Relaxed structures from a DFT study of the gas-phase protolysis Zr(NH2)2F2 + NH3 → Zr(NH2)3F + HF

They can include metastable forms and fragments. Learned potentials proposed many of the starting structures.

A free molecule (2 F, 4 H, 2 N and 1 Zr atoms, singlet), relaxed in ωB97X-D3(BJ):
9
pbc="F F F"
Zr 0.429 -0.118 -0.557
F 0.039 0.417 -2.362
F 2.097 -1.07 -0.473
N 0.464 1.495 0.67
H -0.025 2.367 0.508
H 1.04 1.597 1.497
N -1.061 -1.327 0.112
H -1.662 -1.146 0.905
H -1.322 -2.215 -0.299

A free molecule (1 F, 6 H, 3 N and 1 Zr atoms, singlet), relaxed in ωB97X-D3(BJ):
11
pbc="F F F"
Zr 0.116 0.138 -0.501
F 0.54 0.638 -2.322
N -0.542 1.74 0.576
H -0.221 2.003 1.498
H -1.179 2.452 0.24
N -1.346 -1.284 -0.441
H -1.412 -2.085 -1.057
H -2.167 -1.26 0.148
N 1.749 -0.619 0.459
H 2.692 -0.256 0.389
H 1.769 -1.466 1.012

The reactants' complex (2 F, 7 H, 3 N and 1 Zr atoms, singlet), relaxed in ωB97X-D3(BJ):
13
pbc="F F F"
Zr 0.28 0.459 0.229
F 0.266 1.64 -1.318
F 1.928 -0.426 0.767
N 0.039 1.798 1.755
H -0.414 2.701 1.687
H 0.405 1.696 2.694
N -1.422 -0.674 0.457
H -1.735 -1.463 -0.09
H -2.102 -0.492 1.183
N 0.633 -1.142 -1.633
H -0.084 -1.074 -2.348
H 0.684 -2.104 -1.313
H 1.522 -0.921 -2.07
